compound & symmetry & case & theory & magnetic moment per atom [μB per atom] \\
\hline
cubic ordered Mn$_3$In$_{0.5}$Ga$_{0.5}$C & Fm-3m & ε_[001] = -1%, uniaxial & r²SCAN & 1.96 \\